First-principles data

TaNbO5 in Pm | GLLB-SC (remark: doubtful) | me* 0.76 m₀
cubic PbTiO3 in Pm-3m | B3LYP | calculated energy band gap 3.11 eV